Task: estimate the GGA-PBEsol result for Nb6ON5 in I4/mmm (remark: doubtful: the cell and its end members may not have kept one structure).
Answer: mixing energy relative to NbO and NbN in the Pm-3m structure -58.23 meV per atom

Q: What does rev-vdW-DF2 give for Nb3O2N in P4/mmm (remark: doubtful: it includes the strain energy of another functional's geometry)?
A: The mixing energy relative to NbO and NbN in the Pm-3m structure is -100.0 meV per atom.